{"compound": "Cd2Zn5S5Se2", "space_group": "No. 160", "system": "Sb_Se (next to 1 Cd and 3 Zn), 12.5% Sb substitution", "method": "PBEsol", "remark": "doubtful: the moment doesn't fit the electron count, so bands are partly filled on this k-mesh", "net magnetic moment of the simulation cell (spin only) [Bohr magnetons]": 0.556, "largest single-site spin moment (m_max) [Bohr magnetons]": 0.137}
{"compound": "TiVO3", "space_group": "No. 155", "system": "neutral Vac_V, periodic cell with 40 atoms", "method": "PBEsol", "remark": "doubtful: the moment doesn't fit the electron count, so bands are partly filled on this k-mesh", "net magnetic moment of the simulation cell (spin only) [Bohr magnetons]": 1.446, "largest single-site spin moment (m_max) [Bohr magnetons]": 1.406}
{"compound": "MgSnFeF6", "space_group": "No. 5", "system": "neutral O_i, periodic cell with 27 atoms", "method": "r2SCAN+rVV10", "net magnetic moment of the simulation cell (spin only) [Bohr magnetons]": 14, "largest single-site spin moment (m_max) [Bohr magnetons]": 4.011}
{"compound": "kesterite Cu2ZnGeS4", "system": "Co_Ge, 1 in every 5 substituted", "method": "PBEsol", "net magnetic moment of the simulation cell (spin only) [Bohr magnetons]": 1, "largest single-site spin moment (m_max) [Bohr magnetons]": 1.038}